At the Stillinger-Weber (force field) level, Zn4Se3S (space group P-43m) shows a ΔH_mix relative to ZnS (F-43m) and ZnSe (F-43m) of 5.828 meV per atom.

According to LDA (VWN), Zn4SeS3 (space group P-43m) (remark: doubtful: it includes the strain energy of another functional's geometry) has a ΔH_mix relative to ZnS (F-43m) and ZnSe (F-43m) of 7.773 meV per atom.

According to RPBE, Zn2SeS (space group P-4m2) has a ΔH_mix relative to ZnS (F-43m) and ZnSe (F-43m) of 9.997 meV per atom.